First-principles data

With PET-OMat-S (machine-learned potential), we obtain for CuAuBrI in Pmm2, #25 a formation energy of -0.1 eV/atom.
With PET-OMat-S (machine-learned potential), we obtain for Hf6ZrC4N3 in R3m, #160 a formation energy of -1.4 eV/atom.
With PBEsol, we obtain for PdGa2 in I4/mcm, #140 a formation energy of -0.4 eV/atom.
With rSCAN, we obtain for Ga8P7As in Cm, #8 (remark: doubtful: it includes the strain energy of another functional's geometry) a formation energy of -0.4 eV/atom.
With r²SCAN, we obtain for WSSe in R3m (remark: doubtful: it includes the strain energy of another functional's geometry) a formation energy of -0.8 eV/atom.
With r²SCAN, we obtain for Bi2FeInO6 in R3, #146 (remark: doubtful: it includes the strain energy of another functional's geometry) a formation energy of -1.5 eV/atom.
With PBEsol, we obtain for Ag2CuSn in Pm, #6 a formation energy of 0.0 eV/atom.
With PBE, we obtain for CaFeCoP2 in I-4m2, #119 a formation energy of -0.9 eV/atom.
With PBE, we obtain for PdNi3In2 in P-6m2, #187 (remark: doubtful: it includes the strain energy of another functional's geometry) a formation energy of -0.1 eV/atom.
With rev-vdW-DF2, we obtain for AlAsNP in P3m1, #156 a formation energy of -0.4 eV/atom.
With PBE+D3, we obtain for lithium hydroxide in R3m, #160 a formation energy of -1.5 eV/atom. In the lab, LiOH (P4/nmm) shows a formation enthalpy of -484.93 kJ/mol (298.15 K).
Calculations on PbSi4C5 in R3m, #160 with LDA yield a formation energy of 0.3 eV/atom.
Calculations on Ba2TiMoO6 in P4/mmm with PBEsol yield a formation energy of -2.9 eV/atom.
Calculations on Hg5S3SeTe in R3m, #160 with PET-OMat-S (machine-learned potential) yield a formation energy of -0.1 eV/atom.
Calculations on MnFePtCo5 in Pmmm, #47 with LDA (remark: doubtful: it includes the strain energy of another functional's geometry) yield a formation energy of 0.0 eV/atom.
Calculations on tungsten phosphide in P-6m2, #187 with LDA yield a formation energy of -0.5 eV/atom.
With PBE, we obtain for In3Al in I4/mmm a formation energy of 0.1 eV/atom.
Calculations on Ga4Al3As7 in R3m, #160 (R3m chemical order, 29% hetero-pairs) with LAK (remark: doubtful: it includes the strain energy of another functional's geometry) yield a formation energy of -0.5 eV/atom.
With SevenNet-l3i5 (machine-learned potential), we obtain for CaPt5 in P6/mmm, #191 a formation energy of -0.5 eV/atom.
With PBE, we obtain for K2PbSnBr6 in P4/mmm a formation energy of -1.2 eV/atom.
Calculations on HfCr2N3 in I4/mmm with MACE-MPA-0 (machine-learned potential) yield a formation energy of -0.9 eV/atom.
With PBE, we obtain for SnPb3Ge4 in Pmm2, #25 a formation energy of 0.2 eV/atom.
With PBE, we obtain for Cd2AsCl in P3m1, #156 a formation energy of -0.4 eV/atom.
With PBE+D3(BJ), we obtain for LiSe2O2Cl in Imm2, #44 a formation energy of 0.2 eV/atom.